Calculations on the point defect P_C in La5Pb3C (P63/mcm, hexagonal) (1 out of 4) with r2SCAN+SOC yield a substitution energy of -3.2 eV. With DFT-LDA, we obtain for Hf substituting for Ti (site 2 of 3) in TiCu2Al (P4mm) (1 in 12) a density of states within about 0.4 eV of the Fermi level of 0.469 states/eV per atom. With r2SCAN+D3(BJ), we obtain for the neutral point defect V_Ta in TaBSe (R-3m, rhombohedral) (24 atoms per supercell, pure elements as reference) a formation energy of 5.1 eV. With DFT-LDA, we obtain for CaMg2Hg3O6 (C2/m, monoclinic) (remark: doubtful) an electron effective mass of 0.48 m_e. Calculations on a (11-20)-oriented film of KRhF6 (≈8-Å-thick layer) with hybrid DFT (HSE06) (remark: doubtful) yield a calculated band gap of 2.0 eV. Calculations on Ti2W (I4/mmm) with DFT (PBEsol) yield a volume of 16 Å³/atom. With DFT (r2SCAN), we obtain for Na5HCl2F2 (C2/m, monoclinic) a formation energy of -2.0 eV/atom. Calculations on the (11-20) facet of Mg4PtPdGe2 (P-6m2, hexagonal) (slab thickness = 6.6 Å) with optB88-vdW (remark: doubtful: it includes the strain energy of another functional's geometry) yield a surface energy of 0.8 J/m2. With HISS+SOC, we obtain for the (010) facet of ordered PbS0.75Se0.25 (P21/m, monoclinic) (slab thickness = 4.2 Å) a calculated smallest direct gap of 2.304 eV. With HSE03, we obtain for the point defect Hf_Ti (site 1 of 2) in Ti6NbMoC4 (R3m, rhombohedral) (1 out of 12) a density of states within about 0.4 eV of the Fermi level of 0.554 states/eV per atom. Calculations on the point defect Zr_Ti in BaSrTiSe4 (P21/m, monoclinic) (1 out of 4) with ωB97X yield a calculated widest gap near the Fermi level of 7.719 eV and a calculated gap between filled and empty levels of 7.719 eV. Calculations on the (110) facet of Ga3As2Sb (Cmc21, orthorhombic) (slab thickness = 8.1 Å) with DFT (PBEsol) yield a surface energy of 0.5 J/m2. Calculations on the (010) facet of ordered Cd0.4Zn0.6S (Cm, monoclinic) (slab thickness = 5.8 Å) with HISS yield an electron affinity of 3.3 eV. With DFT-LDA, we obtain for the point defect As_S in Zn4SSe2Te (R3m, rhombohedral) (1 out of 4) a calculated widest gap near the Fermi level of 0.616 eV and a calculated gap between filled and empty levels of 0.000 eV. With r2SCAN+SOC, we obtain for the (010) surface of Nb2C (Pnma) (4.6 Å film) a density of states within about 0.2 eV of the Fermi level of 0.506 states/eV per atom. With DFT (PBEsol), we obtain for a neutral Zn vacancy (site 2 of 4) in Mg3Zn4S7 (Cm) (42-atom cell, from the pure elements) (remark: doubtful) a formation energy of 4.5 eV. With DFT (r2SCAN), we obtain for BaPd4SnP2 (P4/mmm) a density of states within about 0.4 eV of the Fermi level of 0.538 states/eV per atom. Calculations on the point defect Sn_In (site 2 of 4) in In4N3P (P3m1, trigonal) (1 out of 16) with MACE-MPA-0 (machine-learned potential) yield a substitution energy of 0.5 eV. With DFT (r2SCAN), we obtain for Ag2AlGaTe4 (P21, monoclinic) an electron effective mass of 0.13 m_e. Calculations on the (010) surface of Tl2Te3 (C2/c) (6.5 Å film) with DFT (r2SCAN) yield a calculated smallest direct gap of 0.908 eV. Experiment gives bulk Tl2Te3 (C2/c) a band gap of 0.7 eV. Calculations on YMn8Fe4 (I4/mmm, tetragonal) with DFT (PBEsol) (remark: doubtful: it relaxed to a cell whose proportions differ from the given one's by over 8%) yield a density of states within about 0.4 eV of the Fermi level of 1.323 states/eV per atom, a spin polarisation near the Fermi level of 3.61 % and a largest spin moment on one atom of 1.242 μB. With rVV10, we obtain for the neutral point defect V_Se in CoSe (P-3m1, trigonal) (cell size N_atoms = 36) a density of states within about 0.4 eV of the Fermi level of 1.064 states/eV per atom, a spin polarisation near the Fermi level of -3.31 %, a net spin moment of the cell of 2.44 μB and a largest spin moment on one atom of 1.663 μB. With hybrid DFT (HSE06), we obtain for Mg8TaNb3O18 (P3, trigonal) a volume of 11 Å³/atom. With TPSSh, we obtain for Ru8Si3Ge9 (P1) (remark: doubtful: the cells may differ in a second way, such as a distortion that only some of them made, so their differences needn't come from the stated change) a calculated band gap of 0.8 eV.